DFT results

loss of H from Ir(acac)(CO)2* to give Ir(CH3C(O)CC(CH3)O)(CO)2* and H* on Ir(211) precovered by B at 2.2 per nm², 1.82 nm² cell, acac: acetylacetonate; harmonic transition-state theory on RPBE//rev-vdW-DF2 (remark: may be too fast, as any rise to the separated fragments isn't counted); log10 of the forward rate constant in s⁻¹ (200 °C) -3.2; log10 of the forward rate constant in s⁻¹ (300 °C) -0.6; log10 of the forward rate constant in s⁻¹ (400 °C) 1.3; log10 of the reaction probability per collision from the gas (300 °C) -3.2
decomposition of Mo(PF3)6* to Mo(PF3)5* + PF3* on t-MoSi2(112) with Si termination and a precoverage of 1.2 N(CH3)2/nm², A = 1.65 nm²; harmonic transition-state theory on RPBE//rev-vdW-DF2 (remark: may be too fast, as any rise to the separated fragments isn't counted; the reactant is unbound in this method, so this means little); log10 of the forward rate constant in s⁻¹ (200 °C) -2.7; log10 of the forward rate constant in s⁻¹ (300 °C) 0.1; log10 of the forward rate constant in s⁻¹ (400 °C) 2.0
reaction Ru(CH3)Cp(CO)2* → Ru(CH3)(CO)2* + (Cp)* on Ru(0001) precovered with 1.9 (Cp) per nm², A = 1.59 nm²; harmonic transition-state theory on rev-vdW-DF2 (remark: this method missed its lab check on clean surfaces' barriers; only an estimate, as no saddle converged; may be too fast, as any rise to the separated fragments isn't counted); log10 of the forward rate constant in s⁻¹ (200 °C) 7.7; log10 of the forward rate constant in s⁻¹ (300 °C) 8.6; log10 of the forward rate constant in s⁻¹ (400 °C) 9.3; log10 of the reaction probability per collision from the gas (300 °C, if the layer doesn't block it) 0.0
elementary step cyclo[C(CH2O)CHCHCHCH]* → cyclo[C(CHO)CHCHCHCH]* + H* on the Pt(111) surface; harmonic transition-state theory on RPBE//rev-vdW-DF2; log10 of the forward rate constant in s⁻¹ (200 °C) 10.0; log10 of the forward rate constant in s⁻¹ (300 °C) 10.5; log10 of the forward rate constant in s⁻¹ (400 °C) 10.9; log10 of the backward rate constant in s⁻¹ (300 °C, per site at unit coverages) 5.9
SiCl(CH3)3* → SiCl(CH3)2* + CH3* on Cu(111); harmonic transition-state theory on r²SCAN+rVV10//rev-vdW-DF2 (remark: the same calculation in rev-vdW-DF2 missed its lab check on barriers; a lower path, on which other bonds change too, may exist; only an estimate, as no saddle converged); log10 of the forward rate constant in s⁻¹ (200 °C) -1.8; log10 of the forward rate constant in s⁻¹ (300 °C) 0.5; log10 of the forward rate constant in s⁻¹ (400 °C) 2.1; log10 of the backward rate constant in s⁻¹ (300 °C, per site at unit coverages) 2.8; log10 of the reaction probability per collision from the gas (300 °C) -10.4
elementary step Al(CH3)2Cl(ads) + ZrBr4(ads) → Al(CH3)2BrCl(ads) + ZrBr3(ads) on Al-terminated D0_23 ZrAl3(110); harmonic transition-state theory on r²SCAN+rVV10//rev-vdW-DF2 (remark: the same calculation in rev-vdW-DF2 missed its lab check on barriers; the saddle is only one stage's, and another may be higher; a much lower path may exist; DFT didn't follow the whole path); log10 of the forward rate constant in s⁻¹ (200 °C, per site at unit coverages) -7.4; log10 of the forward rate constant in s⁻¹ (300 °C, per site at unit coverages) -3.8; log10 of the forward rate constant in s⁻¹ (400 °C, per site at unit coverages) -1.2; log10 of the backward rate constant in s⁻¹ (300 °C, per site at unit coverages) 3.6
reaction HN(CH3)2* → N(CH3)2* + H* on Al-terminated γ-TiAl(110) precovered with 17.5 Al per nm², A = 1.37 nm²; harmonic transition-state theory on optB88-vdW//rev-vdW-DF2 (remark: the same calculation in rev-vdW-DF2 missed its lab check on clean surfaces' barriers); log10 of the forward rate constant in s⁻¹ (200 °C) 7.2; log10 of the forward rate constant in s⁻¹ (300 °C) 8.3; log10 of the forward rate constant in s⁻¹ (400 °C) 9.0; log10 of the backward rate constant in s⁻¹ (300 °C, per site at unit coverages) 3.5; log10 of the reaction probability per collision from the gas (300 °C) -0.1
reaction MoCpCl* → MoCl* + (Cp)* on Mo(110); harmonic transition-state theory on RPBE//rev-vdW-DF2 (remark: an adsorbate's ring lies on the surface, and has nearly left its metal); log10 of the forward rate constant in s⁻¹ (200 °C) 8.7; log10 of the forward rate constant in s⁻¹ (300 °C) 9.4; log10 of the forward rate constant in s⁻¹ (400 °C) 10.0